Computed values

Within LAK on r2SCAN geometries, an O atom (bonded to 2 In and 1 Zn; 3.95 Å from the defect) at an O vacancy holding one H (charge -1; as H on metal; the missing O was bonded to 1 In, 1 Ga and 1 Zn; nearest metals Zn at 1.6 Å, Ga at 2.0 Å, In at 2.5 Å, Ga at 3.2 Å and Zn at 3.7 Å) in a-InGaZnO4 at a low density of 4.75 g/cm³ (remark: such values missed their lab check; a learned potential made the glass; metals trap two of the electrons, and in HSE06 such forms are almost never as stable as charge +1) is found to have a ¹⁷O quadrupolar coupling constant C_Q of 4.11 MHz.
An O atom (bonded to 1 Ga and 2 Zn; 2.65 Å from the defect) at interstitial H (charge -1; as H on metal; nearest metals Ga at 1.6 Å, Ga at 2.5 Å, Zn at 2.8 Å, Zn at 2.9 Å and Zn at 3.4 Å) in amorphous indium gallium zinc oxide with an atomic ratio of In:Ga:Zn = 1:3:2 was studied in HSE06 on r2SCAN geometries (remark: such values missed their lab check; a learned potential made the glass; usually not the lowest form at this charge; includes a lasting rearrangement of the glass), where its ¹⁷O quadrupolar coupling constant C_Q equals 4.49 MHz.
Within r²SCAN, an O atom (bonded to 1 Ga and 2 Zn; 2.99 Å from the defect) at an O vacancy (charge 0; the missing O was bonded to 1 Ga and 3 Zn; nearest metals Ga at 1.6 Å, Zn at 1.6 Å, Zn at 1.9 Å, Zn at 2.5 Å and Zn at 3.3 Å) in amorphous indium gallium zinc oxide with an atomic ratio of In:Ga:Zn = 1:3:6 (remark: such values missed their lab check; a learned potential made the glass) is found to have a ¹⁷O quadrupolar coupling constant C_Q of 5.59 MHz and a quadrupole asymmetry parameter η of 0.20.
An O atom (bonded to 1 In and 3 Zn; 3.32 Å from the defect) at an O vacancy (charge 0; the missing O was bonded to 1 In and 2 Ga; nearest metals Ga at 1.6 Å, Ga at 1.6 Å, In at 2.7 Å, Ga at 3.2 Å and Zn at 3.3 Å) in amorphous indium gallium zinc oxide with an atomic ratio of In:Ga:Zn = 2:1:2 was studied in HSE06 on r2SCAN geometries (remark: such values missed their lab check; a learned potential made the glass), where its ¹⁷O quadrupolar coupling constant C_Q equals -3.85 MHz.
Within r²SCAN, an O atom (bonded to 3 In and 1 Zn at 1.96 to 2.18 Å) in amorphous In-Ga-Zn oxide (In:Ga:Zn = 10:1:1) (defect-free, quenched sample 1) (remark: such values missed their lab check; a learned potential made the glass) is found to have a ¹⁷O quadrupolar coupling constant C_Q of 1.27 MHz and a quadrupole asymmetry parameter η of 0.88.
An O atom (bonded to 1 In and 3 Ga; 3.70 Å from the defect) at an O vacancy holding one H (charge +1; as H on metal; the missing O was bonded to 1 In and 2 Ga; nearest metals Ga at 1.9 Å, Ga at 2.0 Å, In at 2.3 Å, In at 3.3 Å and Ga at 3.5 Å) in amorphous In-Ga oxide (In:Ga = 1:2) was studied in LAK on r2SCAN geometries (remark: such values missed their lab check; a learned potential made the glass), where its ¹⁷O quadrupolar coupling constant C_Q equals 4.19 MHz.
Within r²SCAN, an O atom (bonded to 1 In and 2 Ga; 3.27 Å from the defect) at an O vacancy (charge +2; the missing O was bonded to 2 In and 1 Ga; nearest metals In at 2.1 Å, Ga at 2.4 Å, In at 2.8 Å, In at 3.1 Å and In at 3.5 Å) in a-InGaO (In:Ga = 3:1) (remark: such values missed their lab check; a learned potential made the glass; includes a lasting rearrangement of the glass) is found to have a ¹⁷O quadrupolar coupling constant C_Q of 5.06 MHz and a quadrupole asymmetry parameter η of 0.21.
An O atom (bonded to 4 In; 2.90 Å from the defect) at an O vacancy (charge 0; the missing O was bonded to 3 In and 1 Zn; nearest metals Zn at 1.9 Å, In at 2.0 Å, In at 2.1 Å, In at 2.3 Å and In at 3.7 Å) in amorphous In-Ga-Zn oxide (In:Ga:Zn = 4:1:1) was studied in LAK on r2SCAN geometries (remark: such values missed their lab check; a learned potential made the glass; it may ionize in a larger cell), where its ¹⁷O quadrupolar coupling constant C_Q equals 1.05 MHz.